First-principles data

Na2ZnSiO4 (Pc) by derived from HSE06, and from the study of self-trapping (r2SCAN, with the carrier's self-interaction removed), with any spin-orbit correction -> theoretical band gap, with any spin-orbit shift, less the depth of the self-trapped hole's level 3.43 eV
Cs₈(SH)₄(SeH)₃F (Pm) by derived from HSE06, and from the study of self-trapping (r2SCAN+rVV10, with the carrier's self-interaction removed), with any spin-orbit correction -> theoretical band gap, with any spin-orbit shift, less the depth of the self-trapped hole's level 2.55 eV
Na7Mg8CdOF23 (Pm) by derived from HSE06, and from the study of self-trapping (r2SCAN+rVV10, with the carrier's self-interaction removed), with any spin-orbit correction -> theoretical band gap, with any spin-orbit shift, less the depth of the self-trapped hole's level 1.56 eV
Na₁₅CuSi₁₆O₁₆N₁₆ (P1) by derived from HSE06, and from the study of self-trapping (r2SCAN, with the carrier's self-interaction removed), with any spin-orbit correction -> theoretical band gap, with any spin-orbit shift, less the depth of the self-trapped hole's level 1.77 eV
AlVSi₇O₁₈ (P1) by derived from HSE06, and from the study of self-trapping (r2SCAN+rVV10, with the carrier's self-interaction removed), with any spin-orbit correction -> theoretical band gap, with any spin-orbit shift, less the depth of the self-trapped hole's level 2.89 eV
K₂(NO₂)(NO₃) (P-1) by derived from HSE06, and from the study of self-trapping (r2SCAN, with the carrier's self-interaction removed), with any spin-orbit correction -> theoretical band gap, with any spin-orbit shift, less the depth of the self-trapped hole's level 1.42 eV
Zn₃GaOF₇ (Imm2) by derived from HSE06, and from the study of self-trapping (r2SCAN, with the carrier's self-interaction removed), with any spin-orbit correction -> theoretical band gap, with any spin-orbit shift, less the depth of the self-trapped hole's level 1.84 eV
Rb₂(NO₂)Br (Pmc2₁) by derived from HSE06+D3, and from the study of self-trapping (r2SCAN, with the carrier's self-interaction removed), with any spin-orbit correction -> theoretical band gap, with any spin-orbit shift, less the depth of the self-trapped hole's level 1.15 eV
Ca₁₆Hf₁₅TeO₄₈ (P1) by derived from HSE06, and from the study of self-trapping (r2SCAN, with the carrier's self-interaction removed), with any spin-orbit correction -> theoretical band gap, with any spin-orbit shift, less the depth of the self-trapped hole's level 3.13 eV
Sm₄(HO₂)(SeO₄)₄(OH)₃·4H₂O (P1) by derived from HSE06, and from the study of self-trapping (r2SCAN+rVV10, with the carrier's self-interaction removed), with any spin-orbit correction (remark: 4f levels left out) -> theoretical band gap, with any spin-orbit shift, less the depth of the self-trapped hole's level 1.61 eV
CsRbC2O4 (Pmc21) by derived from HSE06, and from the study of self-trapping (r2SCAN+rVV10, with the carrier's self-interaction removed), with any spin-orbit correction -> theoretical band gap, with any spin-orbit shift, less the depth of the self-trapped hole's level 1.62 eV